Computed values

r2SCAN predicts that Y₃Pd₂Pt₄In₃ [P3̄m1, No. 164] has a volume of 19.3 A^3/atom.
HSE06 predicts that Ca₂SnS₃ [P3̄m1, No. 164] has a volume of 23.9 A^3/atom.